Simulation summary

RPBE//rev-vdW-DF2 gives the splitting of surface-bound BI into adsorbed boron and iodine atoms on Mo(110) (remark: no saddle was found on the path) a peak energy of the proposed reaction pathway with respect to the adsorbed reactant of 0.00 eV.

HSE06-D3(BJ) on r²SCAN+rVV10 geometries predicts that an individual H2O molecule on an unsupported graphene monolayer containing a single-ring six-vacancy cluster with 6 N_C substitutions on its rim (remark: r2SCAN+rVV10 missed its lab check on the few such cases measured; partly strain, at r2SCAN+rVV10's lattice constant; only a gas that has settled in a well meets a barrier) has a permeation TS energy (gas-phase reference) of -0.050 eV.

detailed balance with unit sticking on r²SCAN+rVV10//rev-vdW-DF2 predicts that AlH(N(CH3)2)2 adsorbed on Al-terminated Al3Ti(110) (remark: the same calculation in rev-vdW-DF2 missed its lab check on binding energies) has a log10(k_des/s⁻¹) at 200 °C of -12.1, a log10(k_des/s⁻¹) at 300 °C of -6.6 and a log10(k_des/s⁻¹) at 400 °C of -2.7.

transition-state theory on ωB97M-V//r²SCAN+rVV10 gives the reaction GaH(g) + NH2* → NH(GaH2)* (insertion in a surface bond) at a surface Al atom on H/AlN(0001), with the reaction site excluded from the H coverage (H coverage of 3/4 monolayer, adjacent Al-H group, surface supercell of 1.00 nm²) (remark: not checked against measurements; a lower path may exist; the surface rearranged as it relaxed) a decadic logarithm of the rate per available site in 1/s, from the gas phase over the barrier, at 1 Torr and 1100 °C of 0.1, a decadic logarithm of the rate per available site in 1/s, from the gas phase over the barrier, at 1 Torr and 1350 °C of 0.6, a decadic logarithm of the rate per available site in 1/s, from the gas phase over the barrier, at 1 Torr and 1600 °C of 1.0, a log10 k_ads→TS (k in s⁻¹) at 1100 °C of 2.1, a log10 k_ads→TS (k in s⁻¹) at 1350 °C of 3.9 and a log10 k_ads→TS (k in s⁻¹) at 1600 °C of 5.2.

transition-state theory on ωB97M-V//PBE0-D3(BJ) predicts that the gas-phase reaction Si(OEt)4 → SiH(OEt)3 + MeCHO (remark: not checked against measurements) has a log10 of the high-pressure-limit unimolecular rate constant k∞ in s⁻¹ at 200 °C of -20.4, a log10 of the high-pressure-limit unimolecular rate constant k∞ in s⁻¹ at 300 °C of -14.5 and a log10 of the high-pressure-limit unimolecular rate constant k∞ in s⁻¹ at 400 °C of -10.3.

DD-PBE0 gives fluorine substituting for oxygen in amorphous InGaZnO4 with a low density of 5.53 g/cm³ (averaged over sites) (remark: a learned potential made the glass; not checked against measurements; some of its traps are shallow in r2SCAN, and may ionise in a larger cell) an Ec − ε(+/−) of -0.08 eV.

transition-state theory on HSE06-D3(BJ)//r²SCAN+rVV10 gives the reaction PH3(g) → PH2* + H* (dissociative adsorption; PH2 goes to the Ga atom and H to the As atom) at a threefold atom at the trench's edge and the dimer atom that it bears (bare Ga and bare As) on clean GaAs(001)(2×4)-β2 (2.55 nm² supercell) (remark: r2SCAN+rVV10 missed its lab check on barriers) a decadic logarithm of the rate per available site in 1/s, from the gas phase over the barrier, at 1 Torr and 400 °C of 0.0, a decadic logarithm of the rate per available site in 1/s, from the gas phase over the barrier, at 1 Torr and 550 °C of 0.5, a decadic logarithm of the rate per available site in 1/s, from the gas phase over the barrier, at 1 Torr and 700 °C of 0.9, a log10 k_ads→TS (k in s⁻¹) at 400 °C of 3.5, a log10 k_ads→TS (k in s⁻¹) at 550 °C of 5.1 and a log10 k_ads→TS (k in s⁻¹) at 700 °C of 6.2.

B2GP-PLYP-D3(BJ)//ωB97X-D3(BJ) gives the gas-phase dissociative ionization e⁻ + CH2FCF2 → CH2=CF2 + F⁺ + 2 e⁻ (parent molecule: 1,1,2-trifluoroethyl radical) (remark: not checked against measurements) a 0 K thermochemical threshold energy of 19.32 eV.

HSE06-D3(BJ)//r²SCAN+rVV10 predicts that the reaction O-H* + Mo(NtBu)2(NMe2)2 → O-Mo(NtBu)2(NMe2)* + HNMe2 (first ligand exchange) on hydroxylated α-Al2O3(0001) with 15.3 bridging OH/nm² (1.37 nm² supercell) (remark: r2SCAN+rVV10 missed its lab check on barriers; includes a rearrangement after desorption) has an energetic span δE, max(Ej − Ei) with state j after state i, desorption included of 0.82 eV.

CCSD(T)//ωB97X-D3(BJ) predicts that the gas-phase ion-pair formation e⁻ + MoO2Cl(OEt) → MoO2Cl⁻ + OEt⁺ (rearranged) + e⁻ (remark: not checked against measurements; some of this molecule's thresholds have a large triples correction; a ground state's spin is unsure) has a 0 K thermochemical threshold energy of 8.19 eV.

r²SCAN + SOC predicts that LaIr2 [Fd-3m] (r2SCAN structure) has an average carrier speed at the Fermi level of 2.80 ×10⁵ m/s.

PBEsol (partly with r²SCAN force constants) + T-matrix and Boltzmann transport gives the Y_Ge defect in α-Ge (charge state -1, off-center Y, free-carrier scattering neglected, defect concentration 1×10²⁰ cm⁻³) (remark: the same calculation in r2SCAN missed its lab check on dopants that give free carriers; from a small supercell, whose images affect the defect strongly; the host's gap nearly or wholly closes in this functional; rough, as an atom is too loosely held to be harmonic; rough, as it relaxed to another structure than r2SCAN's; that move may be an artifact of one k-point; rough, as its distortion may be an artifact of one k-point) a relative decrease in lattice thermal conductivity κL at room temperature of 68 % and a defect contribution to the thermal resistivity at room temperature of 43 m K/kW.